Simulation summary

compound  system  functional  remark  Hf 4f7/2 core-level shift with respect to the substrate line [eV]
hydroxylated monoclinic HfO2(-111) slab carrying 2.3 terminal OH groups, 2.3 bridging OH groups and 2.3 H2O molecules per square nanometer of surface  surface Hf atom (bonded to 6 O, and to O of the adsorbate; 2.0 Å below the adsorbate-free surface's top heavy atom) beside intact adsorbed Mo(CO)6, coverage 0.76 per nm²  PBEsol ΔSCF on r²SCAN+rVV10 geometries  its lab check passed, but had no case like this; less sure for a transition metal in a compound  0.30